Computed values

| formula | symmetry | theory | remark | formation energy [eV/atom] | experimental value |
|---|---|---|---|---|---|
| TaAlN₂ | P6̄, hexagonal | PET-OMat-S (machine-learned potential) | - | -0.80 | - |
| Pb₂ZrHfO₆ | P4/mmm, tetragonal | SevenNet-0 (machine-learned potential) | - | -2.49 | - |
| TiMoSi2 | Pmm2 | MS2 | doubtful: it includes the strain energy of another functional's geometry | -0.30 | - |
| PbCdSeTe | P3m1, trigonal | WC | doubtful: it includes the strain energy of another functional's geometry | -0.30 | - |
| AgSb₃ | Pm3̄m, cubic | DFT-LDA | doubtful: it includes the strain energy of another functional's geometry | 0.35 | - |
| Ta₄BC | P4/mcc, tetragonal | r2SCAN meta-GGA | - | -0.40 | - |
| CrCuTe2 | P4/mmm | r2SCAN meta-GGA | doubtful: it includes the strain energy of another functional's geometry | -0.13 | - |
| HfSi₄C₅ | P3m1, trigonal | r2SCAN meta-GGA | - | -0.23 | - |
| K2TaF4Cl2 | P4/mmm | DFT (PBE) | - | -2.13 | - |
| Ir₃Cu₃Al₂ | R3̄m, rhombohedral | DFT (PBE) | - | -0.13 | - |
| TaBiV₂O₁₀ | Pm, monoclinic | DFT (PBE) | - | -1.96 | - |
| ZnSe | P4/nmm | PET-OMat-S (machine-learned potential) | doubtful: it includes the strain energy of another functional's geometry | -0.53 | ZnSe (F-43m): formation enthalpy -163 kJ/mol (298 K) |
| LuBi₂O₄Br | P4/mmm, tetragonal | MACE-MPA-0 (machine-learned potential) | - | -2.18 | - |
| HfGeO4 | I-4m2 | DFT (PBE) | doubtful: it includes the strain energy of another functional's geometry | -2.41 | - |
| CaSrSn₂Se₆ | Imm2, orthorhombic | AM05 | - | -0.91 | - |
| Ta2CoAl | Pmmm | PET-OMat-S (machine-learned potential) | - | -0.14 | - |
| TiCr₂Ta₃C₆ | P3, trigonal | DFT-LDA | doubtful: it includes the strain energy of another functional's geometry | 0.06 | - |
| CdI2-type iron diiodide | - | DFT-LDA | doubtful: it includes the strain energy of another functional's geometry | -0.32 | formation enthalpy -25 kcal/mol (298 K) |
| InB₂AsSb₂ | I4̄m2, tetragonal | PET-MAD-S 1.6 (machine-learned potential) | - | 0.23 | - |
| GaAlAsSb | R3m, rhombohedral | DFT (PBEsol) | - | -0.23 | - |
| Ca₂OsGaO₆ | Fm3̄m, cubic | DFT (PBEsol) | not the ground state | -2.02 | - |
| NbWSe₄ | P6̄m2, hexagonal | DFT-LDA | doubtful: it includes the strain energy of another functional's geometry | -0.72 | - |
| ZrTiSe₄ | P3̄m1, trigonal | DFT-LDA | - | -1.23 | - |
| lanthanum aluminum oxide | Imma, orthorhombic | SevenNet-l3i5 (machine-learned potential) | - | -3.31 | La2Al2O6 (R-3c): formation enthalpy -3588 kJ/mol (298 K) |
| Cr3Fe3GaBi | Pm | PET-OMat-S (machine-learned potential) | - | 0.33 | - |
| PdNi | Pmmn, orthorhombic | SevenNet-l3i5 (machine-learned potential) | - | 0.05 | - |
| ReMoO₆ | Pmm2, orthorhombic | DFT (PBEsol) | - | -1.83 | - |
| calcite-type magnesium carbonate | - | MACE-MPA-0 (machine-learned potential) | - | -2.22 | formation enthalpy -2.2714 eV/atom (magnesite, 298.15 K) |
| Al3AsSb2 | Cm | r2SCAN meta-GGA | - | -0.35 | - |
| Sn₅Si₃ | P4̄3m, cubic | DFT (PBE) | - | 0.15 | - |
| AlBN2 | P-6m2 | PET-OMAD-S (machine-learned potential) | doubtful: it includes the strain energy of another functional's geometry | -0.45 | - |
| Rb₂Mg₂SbBi | P4mm, tetragonal | DFT (PBE) | - | -0.53 | - |